Computed values

cubic potassium niobium oxide by MACE-MPA-0 (machine-learned potential) => energy relative to the Amm2 structure 12.54 meV/atom
Sr$_{2}$ZrHfO$_{6}$ in #87 by MACE-MPA-0 (machine-learned potential) => energy relative to the Amm2 structure -34.63 meV/atom
BaSrZr$_{2}$O$_{6}$ in #65 by PBEsol => energy relative to the Amm2 structure -3.20 meV/atom
Sr$_{2}$ZrTiO$_{6}$ in #99 by r²SCAN => energy relative to the Amm2 structure 6.59 meV/atom